* trigonal Si<sub>5</sub>Sn [P3m1, #156]: GGA-PBEsol shear modulus (Hill average) 44.31 GPa, Young's modulus (Hill average) 112.0 GPa, elastic constant C11 137.8 GPa, elastic constant C12 55.10 GPa, elastic constant C13 39.81 GPa, elastic constant C33 166.4 GPa
* triclinic Zn2PbSiSbP3 [P1, #1]: PET-MAD-S 1.6 (machine-learned potential) shear modulus (Hill average) 35.16 GPa, Young's modulus (Hill average) 89.20 GPa, Poisson's ratio (Hill average) 0.269, longitudinal speed of sound in a polycrystal 4.631 km/s, transverse speed of sound in a polycrystal 2.605 km/s, elastic Debye temperature 302.3 K
* tetragonal Al<sub>4</sub>As<sub>4</sub>BSb [I-4m2, #119]: GGA-PBEsol shear modulus (Hill average) 40.48 GPa, Young's modulus (Hill average) 102.8 GPa, elastic constant C11 133.2 GPa, elastic constant C12 30.05 GPa, elastic constant C13 54.57 GPa
* Cd2HgBe2S5 [R3m]: MACE-MPA-0 (machine-learned potential) shear modulus (Hill average) 18.92 GPa, Young's modulus (Hill average) 51.31 GPa, elastic constant C11 75.42 GPa, elastic constant C12 44.83 GPa, elastic constant C13 41.34 GPa, elastic constant C33 148.7 GPa
* SnSi4Ge5 [Imm2]: PET-MAD-S 1.6 (machine-learned potential) shear modulus (Hill average) 42.91 GPa, Young's modulus (Hill average) 107.4 GPa, Poisson's ratio (Hill average) 0.252, Vickers hardness (empirical estimate) 6.479 GPa, longitudinal speed of sound in a polycrystal 5.452 km/s, transverse speed of sound in a polycrystal 3.140 km/s
* tetragonal P<sub>2</sub>PbZn [I-42d, #122]: LDA shear modulus (Hill average) 39.95 GPa, Young's modulus (Hill average) 101.0 GPa, elastic constant C11 105.6 GPa, elastic constant C12 54.28 GPa, elastic constant C13 53.11 GPa, elastic constant C33 108.7 GPa
* rhombohedral H<sub>4</sub>SY<sub>2</sub> [R-3m, #166]: PET-OMat-S+D3(BJ) (machine-learned potential) shear modulus (Hill average) 55.85 GPa, Young's modulus (Hill average) 138.7 GPa, elastic constant C11 188.8 GPa, elastic constant C12 65.66 GPa, elastic constant C13 45.60 GPa, elastic constant C33 132.1 GPa
* Ru5GeSi4 [P4/mmm]: PET-MAD-S 1.6 (machine-learned potential) shear modulus (Hill average) 124.0 GPa, Young's modulus (Hill average) 313.6 GPa, elastic constant C11 435.2 GPa, elastic constant C12 117.3 GPa, elastic constant C13 117.6 GPa, elastic constant C33 424.0 GPa
* orthorhombic ordered Mg<sub>0.75</sub>Hg<sub>0.25</sub>O [Pmmm, #47]: PET-OMAD-S (machine-learned potential) shear modulus (Hill average) 63.76 GPa, Young's modulus (Hill average) 167.0 GPa, Poisson's ratio (Hill average) 0.309, longitudinal speed of sound in a polycrystal 5.972 km/s, transverse speed of sound in a polycrystal 3.137 km/s, elastic Debye temperature 472.3 K
* Pb2CdSnSe4 [R3m]: PET-OMat-S (machine-learned potential) shear modulus (Hill average) 16.23 GPa, Young's modulus (Hill average) 43.70 GPa, elastic constant C11 65.57 GPa, elastic constant C12 39.09 GPa, elastic constant C13 37.39 GPa, elastic constant C33 67.92 GPa
* InScGe2O7 [C2]: MACE-MPA-0+D3(BJ) (machine-learned potential) (remark: doubtful: the cell is unstable against strain in DFT) shear modulus (Hill average) 48.77 GPa, Young's modulus (Hill average) 130.9 GPa, Poisson's ratio (Hill average) 0.342, longitudinal speed of sound in a polycrystal 6.459 km/s, transverse speed of sound in a polycrystal 3.167 km/s, elastic Debye temperature 451.0 K
* monoclinic Al<sub>3</sub>MgSr<sub>2</sub> [Cm, #8]: MACE-MPA-0 (machine-learned potential) shear modulus (Hill average) 22.19 GPa, Young's modulus (Hill average) 55.73 GPa, highest zone-centre vibration of the computed cell 251.4 cm⁻¹, Poisson's ratio (Hill average) 0.256, longitudinal speed of sound in a polycrystal 4.816 km/s, transverse speed of sound in a polycrystal 2.759 km/s
* Fe4RuIrAl6 [I4/mmm]: SevenNet-l3i5 (machine-learned potential) shear modulus (Hill average) 98.40 GPa, Young's modulus (Hill average) 256.1 GPa, highest zone-centre vibration of the computed cell 391.7 cm⁻¹, Poisson's ratio (Hill average) 0.301, longitudinal speed of sound in a polycrystal 6.735 km/s, transverse speed of sound in a polycrystal 3.593 km/s
* trigonal C<sub>4</sub>CrHfSi<sub>2</sub> [P3m1, #156]: SevenNet-0 (machine-learned potential) (remark: doubtful: the cell is unstable against strain in DFT) shear modulus (Hill average) 64.28 GPa, Young's modulus (Hill average) 174.2 GPa, elastic constant C11 296.1 GPa, elastic constant C12 145.0 GPa, elastic constant C13 147.9 GPa, elastic constant C33 327.7 GPa
* orthorhombic ordered In<sub>0.5</sub>Ga<sub>0.5</sub>P<sub>0.5</sub>As<sub>0.5</sub> [P222<sub>1</sub>, #17]: PET-OMAD-S (machine-learned potential) shear modulus (Hill average) 31.64 GPa, Young's modulus (Hill average) 81.47 GPa, Poisson's ratio (Hill average) 0.287, Vickers hardness (empirical estimate) 4.778 GPa, longitudinal speed of sound in a polycrystal 4.595 km/s, transverse speed of sound in a polycrystal 2.509 km/s
* orthorhombic Hf<sub>2</sub>O<sub>8</sub>SnV [Cmm2, #35]: GGA-PBEsol shear modulus (Hill average) 99.29 GPa, Young's modulus (Hill average) 258.7 GPa, largest spin moment on one atom 0.830 μB, Poisson's ratio (Hill average) 0.303, longitudinal speed of sound in a polycrystal 6.736 km/s, transverse speed of sound in a polycrystal 3.583 km/s